Relaxed structures from a DFT study of Li on Mg's site next to Ti on Mg's site in MgO (Fm-3m)

They can include metastable forms and reference structures, such as a clean host or a free molecule. Learned potentials proposed many of the starting structures, and made any amorphous part.

A periodic cell (LiMg78O80Ti, charge +1), relaxed in HSE06:
160
Lattice="4.2019 8.4039 -8.4039 8.4039 8.4039 4.2019 8.4039 -8.4039 4.2019" pbc="T T T"
Mg 4.2 6.304 -6.307
O 6.313 6.317 -6.301
Mg 6.276 8.404 -6.336
O 10.512 8.404 -4.308
O 8.401 2.101 -4.2
Mg 10.504 2.095 -4.199
O 12.6 2.107 -4.2
Mg 4.202 4.198 -4.198
O 6.306 4.203 -4.205
Mg 8.399 4.198 -4.202
O 10.503 4.213 -4.216
O 4.203 6.306 -4.204
Mg 6.302 6.302 -4.204
O 8.415 6.31 -4.214
Mg 10.503 6.276 -4.17
O 6.317 8.404 -4.22
Mg 8.378 8.404 -4.162
Mg 12.627 8.404 -4.18
O 8.415 10.498 -4.214
Mg 10.503 10.532 -4.17
O 10.503 12.595 -4.216
O 12.6 14.702 -4.2
O 8.384 0 -2.088
Mg 10.507 0 -2.106
O 12.594 0 -2.094
O 2.1 2.104 -2.098
Mg 4.196 2.076 -2.075
O 6.304 2.088 -2.09
Mg 8.401 2.101 -2.103
O 10.498 2.101 -2.098
Mg 12.604 2.101 -2.105
O 14.717 2.088 -2.1
O 4.205 4.209 -2.105
Mg 6.299 4.206 -2.106
O 8.403 4.202 -2.101
Mg 10.504 4.197 -2.096
O 12.603 4.202 -2.103
Mg 14.702 4.206 -2.105
O 6.309 6.306 -2.104
Mg 8.402 6.298 -2.094
O 10.504 6.315 -2.109
Mg 12.608 6.299 -2.095
O 14.704 6.305 -2.106
Mg 16.805 6.31 -2.1
O 8.419 8.404 -2.109
Mg 10.507 8.404 -2.06
O 12.592 8.404 -2.113
Mg 14.709 8.404 -2.099
Mg 8.402 10.51 -2.094
O 10.504 10.494 -2.109
Mg 12.608 10.509 -2.095
O 14.704 10.504 -2.106
Mg 16.805 10.498 -2.1
Mg 10.504 12.611 -2.096
O 12.603 12.607 -2.103
Mg 14.702 12.602 -2.105
Li 4.114 0 -0.087
O 10.501 -4.2 0.002
Mg 6.271 -2.129 -0.039
O 8.392 -2.093 0.012
Mg 10.511 -2.107 -0.004
O 2.064 0 0.014
Mg 8.443 0 -0.026
O 10.496 0 0.015
Mg 12.611 0 -0.006
Mg 2.126 2.075 -0.005
O 4.213 2.15 0.012
Mg 6.271 2.13 -0.039
O 8.392 2.094 0.012
Mg 10.511 2.107 -0.004
O 12.607 2.099 -0.002
Mg 14.706 2.103 -0.002
Mg 4.196 4.209 -0.007
O 6.309 4.201 0.014
Mg 8.405 4.206 -0.001
O 10.501 4.201 0.002
Mg 12.606 4.207 0.004
O 14.71 4.202 -0.003
Mg 16.803 4.206 0
Mg 6.306 6.31 -0.001
O 8.406 6.303 0.001
Mg 10.509 6.305 0.012
O 12.606 6.3 -0.004
Mg 14.701 6.304 -0.002
O 16.805 6.304 0.002
Mg 18.908 6.31 0.003
Mg 8.409 8.404 0.013
O 10.503 8.404 0.003
Mg 12.603 8.404 0.007
O 14.708 8.404 -0.011
Mg 16.804 8.404 -0.001
O 18.901 8.404 0.005
Mg 10.509 10.503 0.012
O 12.606 10.509 -0.004
Mg 14.701 10.504 -0.002
O 6.351 0 0.142
Ti 6.249 0 2.047
Mg 6.302 -4.251 2.1
O 4.216 -4.201 2.106
O 8.388 -4.19 2.102
Mg 10.513 -4.211 2.105
Mg 4.163 -2.129 2.069
Mg 8.436 -2.128 2.099
O 10.497 -2.087 2.1
Mg 12.612 -2.103 2.098
O 6.3 -1.981 2.099
O 4.344 0 2.149
O 8.297 0 2.109
Mg 10.544 0 2.102
O 12.614 0 2.097
Mg 14.706 0 2.105
O 6.3 1.982 2.099
Mg 4.163 2.13 2.069
Mg 8.436 2.128 2.099
O 10.497 2.087 2.1
Mg 12.612 2.103 2.098
O 14.713 2.099 2.098
O 4.216 4.201 2.106
O 8.388 4.191 2.102
Mg 10.513 4.211 2.105
O 12.609 4.196 2.097
Mg 14.703 4.198 2.096
O 16.807 4.203 2.1
Mg 6.302 4.251 2.1
O 6.302 6.31 2.102
Mg 8.41 6.314 2.107
O 10.504 6.3 2.104
Mg 12.6 6.329 2.127
O 14.708 6.317 2.111
Mg 16.805 6.303 2.099
O 18.902 6.303 2.104
O 8.402 8.404 2.101
Mg 10.529 8.404 2.129
O 12.618 8.404 2.067
Mg 14.674 8.404 2.075
Mg 8.41 -4.212 4.204
O 10.499 -4.195 4.202
O 8.391 -2.093 4.19
Mg 10.508 -2.104 4.204
O 12.607 -2.098 4.2
O 10.495 0 4.187
Mg 12.612 0 4.203
O 14.711 0 4.198
O 8.391 2.093 4.19
Mg 10.508 2.105 4.204
O 12.607 2.098 4.2
Mg 14.71 2.094 4.201
O 16.81 2.102 4.203
Mg 8.41 4.212 4.204
O 10.499 4.195 4.202
Mg 12.6 4.195 4.195
O 14.713 4.203 4.216
Mg 16.809 4.198 4.201
Mg 10.53 6.329 4.197
O 12.617 6.254 4.214
Mg 8.403 8.404 4.198
O 12.603 0 6.298
Mg 14.708 0 6.304
O 14.706 2.094 6.304
Mg 16.814 2.091 6.309

A periodic cell (LiMg78O80Ti, net moment 1 μB), relaxed in HSE06:
160
Lattice="4.2019 8.4039 -8.4039 8.4039 8.4039 4.2019 8.4039 -8.4039 4.2019" pbc="T T T"
Mg 4.205 8.374 -8.375
Li 4.275 6.345 -6.302
O 6.349 6.3 -6.302
Mg 8.399 6.304 -6.302
Mg 6.274 8.375 -6.303
O 8.404 2.098 -4.201
Mg 10.507 2.098 -4.198
Mg 4.223 4.234 -4.207
O 6.303 4.2 -4.203
Mg 8.401 4.205 -4.204
O 10.505 4.202 -4.202
Mg 12.603 4.2 -4.2
Mg 6.275 6.305 -4.229
O 8.409 6.305 -4.196
Mg 10.501 6.301 -4.202
O 12.602 6.305 -4.2
O 6.304 8.407 -4.2
Mg 8.396 8.399 -4.209
O 10.505 8.414 -4.193
O 8.409 10.511 -4.198
Mg 10.507 10.493 -4.231
O 12.6 10.504 -4.203
O 10.507 12.607 -4.194
O 4.195 6.299 -4.15
Mg 6.297 0.004 -2.101
O 8.409 -0.009 -2.102
Mg 10.535 -0.008 -2.101
O 12.597 0.04 -2.101
O 2.099 2.105 -2.101
Mg 4.203 2.104 -2.099
O 6.304 2.099 -2.102
Mg 8.407 2.098 -2.103
O 10.498 2.104 -2.102
Mg 12.605 2.096 -2.101
O 14.71 2.105 -2.1
O 4.199 4.196 -2.096
Mg 6.303 4.205 -2.103
O 8.403 4.201 -2.102
Mg 10.502 4.2 -2.102
O 12.604 4.204 -2.101
Mg 14.702 4.2 -2.104
O 6.309 6.305 -2.096
Mg 8.398 6.301 -2.107
O 10.504 6.304 -2.1
Mg 12.603 6.301 -2.102
O 14.704 6.304 -2.101
O 8.412 8.416 -2.102
Mg 10.501 8.389 -2.102
O 12.595 8.412 -2.101
Mg 14.712 8.403 -2.101
Mg 8.376 10.496 -2.103
Mg 12.637 10.489 -2.101
O 14.71 10.504 -2.101
Mg 16.805 10.509 -2.099
O 10.499 10.583 -2.101
O 12.587 12.547 -2.101
Mg 14.695 12.637 -2.1
Ti 10.537 12.653 -2.101
Mg 6.295 -2.1 0.004
O 8.403 -2.106 0
Mg 10.535 -2.081 0.018
O 2.101 0.001 -0.001
Mg 4.195 -0.004 0.004
O 6.303 -0.001 -0.003
Mg 8.405 -0.002 -0.002
O 10.501 -0.01 -0.009
Mg 12.608 -0.03 -0.029
Mg 2.095 2.095 0.006
O 4.201 2.1 0
Mg 6.303 2.099 -0.003
O 8.404 2.097 -0.002
Mg 10.508 2.098 -0.004
O 12.603 2.104 0.004
Mg 14.697 2.095 -0.008
Mg 4.201 4.2 0
O 6.303 4.201 -0.003
Mg 8.405 4.2 -0.004
O 10.503 4.202 -0.002
Mg 12.6 4.2 -0.001
O 14.705 4.203 0.002
Mg 16.791 4.204 -0.016
Mg 6.303 6.305 -0.004
O 8.405 6.306 -0.004
Mg 10.503 6.301 -0.001
O 12.604 6.305 -0.002
Mg 14.7 6.304 -0.005
O 16.807 6.298 -0.002
Mg 18.94 6.323 -0.02
Mg 8.4 8.405 0.001
O 10.504 8.414 -0.011
Mg 12.606 8.404 0.004
O 14.705 8.403 0
Mg 16.809 8.403 0
O 18.906 8.394 0.008
Mg 10.507 10.493 0.029
O 12.6 10.504 0.001
Mg 14.708 10.508 0
O 10.506 12.607 -0.009
Mg 6.298 -4.203 2.105
O 8.406 -4.202 2.1
Mg 10.508 -4.2 2.118
O 6.304 -2.1 2.103
Mg 8.402 -2.1 2.102
O 10.496 -2.104 2.108
Mg 12.61 -2.099 2.104
O 4.208 0.006 2.102
Mg 6.301 -0.002 2.096
O 8.402 0 2.1
Mg 10.508 0.001 2.102
O 12.602 0.005 2.106
Mg 14.698 -0.005 2.095
Mg 4.194 2.095 2.097
O 6.302 2.105 2.1
Mg 8.408 2.104 2.098
O 10.502 2.099 2.099
Mg 12.601 2.096 2.096
O 14.706 2.105 2.1
O 4.205 4.202 2.102
Mg 6.307 4.205 2.083
O 8.401 4.196 2.094
Mg 10.503 4.205 2.1
O 12.602 4.202 2.101
Mg 14.686 4.2 2.1
O 16.812 4.198 2.1
O 18.845 6.214 2.1
O 6.297 6.3 2.093
Mg 8.409 6.305 2.097
O 10.509 6.305 2.093
Mg 12.596 6.304 2.106
O 14.702 6.3 2.099
Mg 16.769 6.319 2.1
O 8.403 8.41 2.094
Mg 10.499 8.398 2.11
O 12.603 8.406 2.1
O 8.398 6.299 4.148
O 8.402 -6.3 4.198
O 10.503 -4.201 4.205
Mg 10.503 -2.1 4.204
O 12.604 -2.101 4.203
Mg 8.406 0 4.198
O 10.502 0.001 4.205
Mg 12.605 0.002 4.201
O 14.707 0.003 4.199
Mg 10.505 2.105 4.202
O 12.604 2.102 4.202
Mg 14.7 2.1 4.204
O 16.812 2.108 4.197
Mg 8.424 4.234 4.206
O 10.503 4.2 4.202
Mg 12.599 4.206 4.206
O 14.707 4.201 4.199
Mg 16.791 4.205 4.217
Mg 10.476 6.305 4.23
O 12.609 6.303 4.197
Mg 12.606 -2.1 6.301
O 12.607 0 6.303
Mg 14.71 0.001 6.301
O 14.707 2.099 6.303
Mg 16.804 2.096 6.312
O 12.611 4.197 6.303

A periodic cell (LiMg78O80Ti, charge -1, net moment 2 μB), relaxed in HSE06:
160
Lattice="4.2019 8.4039 -8.4039 8.4039 8.4039 4.2019 8.4039 -8.4039 4.2019" pbc="T T T"
Mg 4.2 8.371 -8.373
Li 4.231 6.333 -6.303
O 6.357 6.303 -6.302
Mg 8.4 6.304 -6.303
Mg 6.273 8.373 -6.303
O 10.504 12.606 -4.297
O 8.403 2.101 -4.202
Mg 10.507 2.096 -4.199
Mg 4.198 4.233 -4.222
O 6.307 4.2 -4.196
Mg 8.399 4.205 -4.204
O 10.502 4.203 -4.2
Mg 12.602 4.2 -4.201
Mg 6.27 6.302 -4.233
O 8.409 6.303 -4.196
Mg 10.502 6.303 -4.204
O 12.602 6.304 -4.199
O 6.304 8.406 -4.201
Mg 8.399 8.4 -4.209
O 10.505 8.402 -4.205
O 8.404 10.506 -4.202
Mg 10.508 10.514 -4.21
Mg 12.603 12.637 -4.182
O 4.2 6.302 -4.147
Mg 6.299 0.004 -2.102
O 8.393 0.009 -2.102
Mg 10.535 -0.019 -2.101
O 12.606 0.054 -2.101
O 2.1 2.093 -2.09
Mg 4.198 2.106 -2.102
O 6.302 2.101 -2.101
Mg 8.406 2.097 -2.103
O 10.498 2.107 -2.101
Mg 12.606 2.097 -2.101
O 14.712 2.106 -2.101
O 4.208 4.196 -2.084
Mg 6.298 4.206 -2.104
O 8.403 4.202 -2.1
Mg 10.502 4.2 -2.102
O 12.604 4.205 -2.102
Mg 14.707 4.2 -2.103
O 6.307 6.304 -2.095
Mg 8.396 6.303 -2.107
O 10.505 6.303 -2.1
Mg 12.605 6.303 -2.101
O 14.705 6.304 -2.103
Mg 6.295 8.398 -2.108
O 8.4 8.402 -2.102
Mg 10.502 8.398 -2.102
O 12.607 8.399 -2.101
Mg 14.711 8.403 -2.1
Mg 8.392 10.495 -2.103
O 10.497 10.466 -2.101
Mg 12.621 10.492 -2.101
O 14.716 10.495 -2.1
Mg 16.805 10.508 -2.1
O 12.644 12.542 -2.101
Ti 10.534 12.636 -2.101
Mg 14.687 12.636 -2.1
Mg 6.301 -2.102 0.001
O 8.397 -2.102 0.004
Mg 10.535 -2.103 -0.021
O 2.101 -0.002 0
Mg 4.195 -0.005 0.004
O 6.302 -0.002 -0.003
Mg 8.409 -0.003 -0.004
O 10.502 0.004 0.005
Mg 12.603 -0.032 -0.031
Mg 2.096 2.092 0.006
O 4.201 2.098 0
Mg 6.303 2.098 -0.003
O 8.404 2.099 -0.003
Mg 10.508 2.096 -0.003
O 12.605 2.107 0.005
Mg 14.702 2.097 -0.007
Mg 4.202 4.201 0
O 6.305 4.201 -0.004
Mg 8.406 4.201 -0.003
O 10.507 4.203 -0.004
Mg 12.604 4.2 -0.001
O 14.703 4.203 -0.005
Mg 16.816 4.206 -0.008
Mg 6.303 6.307 -0.003
O 8.406 6.304 -0.005
Mg 10.504 6.303 0.002
O 12.606 6.303 -0.002
Mg 14.706 6.302 -0.002
O 16.801 6.303 -0.007
Mg 18.939 6.301 0.019
Mg 8.404 8.405 0.001
O 10.504 8.402 0.001
Mg 12.603 8.405 0.003
O 14.705 8.403 -0.001
Mg 16.813 8.402 0.002
O 18.906 8.408 -0.006
Mg 10.508 10.514 0.008
O 12.604 10.498 0.005
Mg 14.704 10.511 -0.002
O 10.503 -4.203 0.095
Mg 6.301 -4.203 2.102
O 8.394 -4.202 2.111
Mg 10.508 -4.198 2.119
O 6.303 -2.101 2.102
Mg 8.408 -2.101 2.098
O 10.497 -2.092 2.119
Mg 12.603 -2.101 2.1
O 4.207 0.005 2.101
Mg 6.302 0.001 2.098
O 8.403 0 2.1
Mg 10.508 -0.002 2.098
O 12.605 0.006 2.107
Mg 4.199 2.097 2.098
O 6.303 2.094 2.089
Mg 8.404 2.106 2.101
O 10.505 2.101 2.101
Mg 12.603 2.096 2.096
O 14.704 2.099 2.1
Mg 6.309 4.206 2.083
O 8.413 4.196 2.082
Mg 10.501 4.205 2.103
O 12.606 4.202 2.1
Mg 14.698 4.2 2.1
O 16.768 4.195 2.1
O 6.298 6.311 2.082
Mg 8.403 6.303 2.101
O 10.511 6.303 2.094
Mg 12.599 6.304 2.107
O 14.702 6.304 2.098
Mg 16.794 6.319 2.1
O 18.844 6.342 2.1
O 8.403 8.41 2.094
Mg 10.499 8.399 2.108
O 12.605 8.404 2.102
O 8.402 6.302 4.146
O 8.402 -6.298 4.199
O 10.501 -4.201 4.206
Mg 10.504 -2.097 4.203
O 12.604 -2.098 4.203
Mg 8.402 0.001 4.198
O 10.503 0.003 4.205
Mg 12.606 0.003 4.201
O 14.707 0.005 4.199
O 8.403 2.095 4.196
Mg 10.502 2.107 4.204
O 12.606 2.102 4.201
Mg 14.705 2.103 4.202
O 16.808 2.103 4.201
O 10.509 4.2 4.197
Mg 12.6 4.206 4.205
O 14.704 4.201 4.204
Mg 16.816 4.206 4.209
Mg 10.472 6.301 4.233
O 12.611 6.302 4.197
O 12.599 -4.202 6.291
Mg 12.613 -2.101 6.304
O 12.606 0.001 6.302
Mg 14.711 -0.002 6.305
O 14.705 2.1 6.302
Mg 16.808 2.097 6.31
O 12.611 4.196 6.304

A periodic cell (LiMg78O80Ti, charge +1), relaxed in DD-r2SCAN (33.3% exact exchange):
160
Lattice="4.1658 8.3316 -8.3316 8.3316 8.3316 4.1658 8.3316 -8.3316 4.1658" pbc="T T T"
Mg 4.163 6.25 -6.253
Mg 6.225 8.332 -6.281
O 6.257 6.261 -6.247
O 10.42 8.332 -4.27
O 8.328 2.083 -4.164
Mg 10.413 2.077 -4.164
O 12.49 2.088 -4.164
Mg 4.165 4.162 -4.162
O 6.25 4.167 -4.169
Mg 8.326 4.161 -4.165
O 10.412 4.176 -4.179
Mg 6.246 6.247 -4.168
O 4.165 6.251 -4.167
O 8.342 6.256 -4.177
O 6.261 8.332 -4.182
O 8.342 10.407 -4.177
O 10.412 12.487 -4.179
O 12.49 14.575 -4.164
Mg 10.411 6.22 -4.133
Mg 8.303 8.332 -4.125
Mg 12.52 8.332 -4.141
Mg 10.411 10.443 -4.133
O 8.312 0 -2.07
Mg 10.416 0 -2.089
O 12.486 0 -2.076
O 2.081 2.086 -2.08
Mg 4.159 2.058 -2.057
O 6.249 2.071 -2.073
Mg 8.328 2.083 -2.085
O 10.407 2.083 -2.08
Mg 12.495 2.082 -2.087
O 14.588 2.071 -2.081
O 4.167 4.172 -2.086
Mg 6.244 4.169 -2.088
O 8.33 4.166 -2.083
Mg 10.413 4.161 -2.077
O 12.493 4.166 -2.084
Mg 14.574 4.17 -2.086
Mg 8.328 6.244 -2.075
Mg 12.499 6.244 -2.076
O 6.253 6.251 -2.086
O 10.413 6.26 -2.091
O 14.577 6.25 -2.088
Mg 16.66 6.256 -2.082
O 8.345 8.332 -2.09
O 12.483 8.332 -2.095
Mg 14.582 8.332 -2.08
Mg 8.328 10.419 -2.075
O 10.413 10.404 -2.091
Mg 12.499 10.419 -2.076
O 14.577 10.413 -2.088
Mg 16.66 10.408 -2.082
Mg 10.413 12.503 -2.077
O 12.493 12.498 -2.084
Mg 14.574 12.494 -2.086
Mg 10.415 8.332 -2.043
Li 4.078 0 -0.086
O 10.41 -4.164 0.002
Mg 6.217 -2.111 -0.04
O 8.319 -2.076 0.012
Mg 10.42 -2.089 -0.004
O 2.045 0 0.013
Mg 8.37 0 -0.028
O 10.405 0 0.014
Mg 12.502 0 -0.006
Mg 2.106 2.057 -0.005
O 4.176 2.131 0.012
Mg 6.217 2.112 -0.04
O 8.319 2.076 0.012
Mg 10.42 2.089 -0.004
O 12.497 2.081 -0.002
Mg 14.577 2.084 -0.002
Mg 4.159 4.173 -0.006
O 6.254 4.165 0.013
Mg 8.332 4.17 -0.001
O 10.41 4.165 0.002
Mg 12.497 4.17 0.004
O 14.582 4.165 -0.003
Mg 16.657 4.17 0.001
O 8.332 6.248 0.001
O 12.496 6.245 -0.004
Mg 14.574 6.25 -0.001
O 16.66 6.249 0.002
Mg 6.25 6.255 0
Mg 10.417 6.251 0.012
Mg 18.744 6.255 0.002
Mg 8.335 8.332 0.013
O 10.411 8.332 0.003
Mg 12.494 8.332 0.006
O 14.581 8.332 -0.01
Mg 16.658 8.332 -0.001
O 18.738 8.332 0.004
Mg 10.417 10.412 0.012
O 12.496 10.418 -0.004
Mg 14.574 10.413 -0.001
O 6.296 0 0.135
Ti 6.196 0 2.032
O 12.508 8.332 2.049
O 4.178 -4.165 2.088
Mg 6.246 -4.211 2.081
O 8.316 -4.155 2.084
Mg 10.422 -4.175 2.087
Mg 4.125 -2.111 2.052
Mg 8.363 -2.112 2.081
O 10.406 -2.069 2.082
Mg 12.502 -2.085 2.08
O 6.245 -1.968 2.081
O 4.3 0 2.132
O 8.226 0 2.09
Mg 10.451 0 2.084
O 12.503 0 2.079
Mg 14.578 0 2.087
O 6.245 1.969 2.081
Mg 4.125 2.112 2.052
Mg 8.363 2.112 2.081
O 10.406 2.07 2.082
Mg 12.502 2.085 2.08
O 14.585 2.081 2.08
O 4.178 4.165 2.088
Mg 6.246 4.212 2.081
O 8.316 4.155 2.084
Mg 10.422 4.175 2.087
O 12.499 4.16 2.08
Mg 14.575 4.162 2.078
O 16.661 4.166 2.082
O 10.412 6.246 2.086
Mg 16.66 6.248 2.081
O 18.739 6.249 2.086
O 6.247 6.255 2.084
Mg 8.337 6.259 2.089
Mg 12.49 6.274 2.109
O 14.58 6.261 2.092
O 8.328 8.332 2.083
Mg 10.438 8.332 2.111
Mg 14.547 8.332 2.061
Mg 8.337 -4.176 4.169
O 10.408 -4.159 4.166
O 8.318 -2.075 4.154
Mg 10.417 -2.086 4.169
O 12.497 -2.08 4.164
O 10.404 0 4.151
Mg 12.503 0 4.167
O 14.583 0 4.162
O 8.318 2.075 4.154
Mg 10.417 2.087 4.169
O 12.497 2.08 4.164
Mg 14.582 2.076 4.165
O 16.664 2.084 4.166
Mg 8.337 4.177 4.169
O 10.408 4.159 4.166
Mg 12.491 4.159 4.159
O 14.585 4.167 4.179
Mg 16.664 4.161 4.165
O 12.508 6.201 4.178
Mg 10.438 6.275 4.161
Mg 8.33 8.332 4.163
O 12.493 0 6.245
O 14.578 2.077 6.249
Mg 14.58 0 6.25
Mg 16.668 2.073 6.254

A periodic cell (LiMg78O80Ti, net moment 1 μB), relaxed in DD-r2SCAN (33.3% exact exchange):
160
Lattice="4.1658 8.3316 -8.3316 8.3316 8.3316 4.1658 8.3316 -8.3316 4.1658" pbc="T T T"
Mg 4.17 8.303 -8.302
O 6.296 6.247 -6.247
Li 4.238 6.292 -6.247
Mg 8.329 6.25 -6.247
Mg 6.221 8.304 -6.248
O 8.333 2.081 -4.164
Mg 10.418 2.08 -4.161
Mg 4.19 4.197 -4.168
O 6.251 4.164 -4.165
Mg 8.33 4.17 -4.167
O 10.416 4.167 -4.165
Mg 12.495 4.164 -4.163
Mg 10.412 6.247 -4.165
Mg 6.223 6.251 -4.192
O 8.338 6.251 -4.159
O 12.495 6.251 -4.163
O 6.251 8.335 -4.162
Mg 8.325 8.327 -4.172
O 10.416 8.341 -4.157
O 8.337 10.421 -4.161
Mg 10.418 10.401 -4.195
O 12.493 10.414 -4.166
O 10.417 12.499 -4.16
O 4.16 6.245 -4.113
Mg 6.244 0.005 -2.082
O 8.336 -0.007 -2.083
Mg 10.446 -0.01 -2.082
O 12.49 0.041 -2.082
O 2.083 2.087 -2.081
Mg 4.168 2.086 -2.08
O 6.251 2.082 -2.083
Mg 8.337 2.08 -2.083
O 10.409 2.086 -2.082
Mg 12.497 2.079 -2.082
O 14.585 2.088 -2.081
O 4.164 4.161 -2.077
Mg 6.251 4.17 -2.084
O 8.332 4.165 -2.083
Mg 10.413 4.164 -2.083
O 12.497 4.168 -2.082
Mg 14.577 4.164 -2.085
Mg 8.327 6.248 -2.087
Mg 12.496 6.247 -2.083
O 6.255 6.251 -2.078
O 10.415 6.251 -2.082
O 14.579 6.25 -2.082
O 8.34 8.343 -2.083
Mg 10.413 8.318 -2.083
O 12.489 8.339 -2.082
Mg 14.587 8.331 -2.082
Mg 8.304 10.404 -2.084
Mg 12.532 10.397 -2.082
O 14.585 10.413 -2.082
Mg 16.662 10.419 -2.081
O 10.41 10.487 -2.082
O 12.485 12.438 -2.082
Ti 10.447 12.543 -2.082
Mg 14.569 12.529 -2.082
Mg 6.242 -2.081 0.005
O 8.332 -2.087 0.001
Mg 10.445 -2.061 0.019
O 2.084 0.002 0
Mg 4.16 -0.003 0.005
O 6.25 0 -0.002
Mg 8.334 -0.001 -0.001
O 10.412 -0.008 -0.006
Mg 12.501 -0.029 -0.028
Mg 2.079 2.077 0.007
O 4.166 2.083 0
Mg 6.25 2.082 -0.002
O 8.332 2.08 -0.001
Mg 10.419 2.08 -0.004
O 12.496 2.086 0.005
Mg 14.571 2.077 -0.007
Mg 4.167 4.165 0.001
O 6.25 4.165 -0.002
Mg 8.334 4.165 -0.003
O 10.414 4.166 -0.001
Mg 12.493 4.164 0
O 14.58 4.167 0.002
Mg 16.646 4.169 -0.017
Mg 10.414 6.247 0
O 16.664 6.244 -0.001
Mg 6.25 6.251 -0.003
O 8.334 6.252 -0.003
O 12.497 6.251 -0.001
Mg 14.575 6.25 -0.003
Mg 18.777 6.271 -0.018
Mg 8.329 8.332 0.002
O 10.414 8.341 -0.009
Mg 12.499 8.331 0.005
O 14.58 8.331 0.001
Mg 16.666 8.332 0.001
O 18.744 8.324 0.007
Mg 10.418 10.401 0.031
O 12.493 10.414 0.002
Mg 14.583 10.418 0.001
O 10.417 12.498 -0.004
O 4.172 -4.17 2.084
Mg 6.245 -4.166 2.089
O 8.334 -4.165 2.083
Mg 10.418 -4.163 2.101
O 6.251 -2.081 2.086
Mg 8.331 -2.081 2.085
O 10.408 -2.085 2.091
Mg 12.502 -2.08 2.087
O 4.173 0.007 2.085
Mg 6.248 -0.001 2.079
O 8.331 0.001 2.083
Mg 10.419 0.002 2.085
O 12.495 0.005 2.088
Mg 14.572 -0.005 2.078
Mg 4.159 2.077 2.079
O 6.249 2.087 2.082
Mg 8.337 2.086 2.081
O 10.413 2.082 2.082
Mg 12.494 2.078 2.079
O 14.58 2.087 2.083
O 4.169 4.166 2.084
Mg 6.254 4.169 2.067
O 8.33 4.161 2.077
Mg 10.415 4.169 2.082
O 12.495 4.166 2.083
Mg 14.561 4.165 2.083
O 16.667 4.163 2.083
O 6.244 6.247 2.075
O 14.577 6.246 2.082
O 18.684 6.171 2.083
Mg 8.337 6.251 2.079
O 10.419 6.251 2.076
Mg 12.489 6.25 2.089
Mg 16.625 6.268 2.083
O 8.332 8.338 2.077
Mg 10.411 8.326 2.093
O 12.496 8.334 2.083
O 8.326 6.245 4.114
O 8.331 -6.245 4.163
O 10.414 -4.165 4.17
Mg 10.414 -2.081 4.168
O 12.496 -2.082 4.168
Mg 8.335 0 4.163
O 10.413 0.001 4.169
Mg 12.498 0.002 4.166
O 14.582 0.004 4.164
Mg 10.417 2.087 4.166
O 12.498 2.085 4.166
Mg 14.575 2.083 4.169
O 16.669 2.09 4.162
Mg 8.356 4.197 4.169
O 10.415 4.164 4.166
Mg 12.492 4.17 4.17
O 14.581 4.166 4.164
Mg 16.646 4.169 4.184
O 12.502 6.249 4.162
Mg 10.388 6.251 4.195
Mg 12.499 -2.081 6.247
O 12.5 0 6.25
Mg 14.585 0.002 6.248
O 14.581 2.082 6.25
Mg 16.661 2.078 6.259
